DFT results

Calculations on Si2GeC3 (Cm) with GFN1-xTB (tight binding) (remark: doubtful: it includes the strain energy of another functional's geometry) yield a mixing energy relative to SiC and GeC in the P63mc structure of -74.75 meV atom⁻¹.

With HSE, we obtain for ordered Si0.75Ge0.25C (Cm) a mixing energy relative to SiC and GeC in the P63mc structure of 10.76 meV atom⁻¹.

Calculations on ordered Si0.25Ge0.75C (Cm) with PET-MAD-S 1.6+D3(BJ) (machine-learned potential) yield a mixing energy relative to SiC and GeC in the P63mc structure of 8.380 meV atom⁻¹.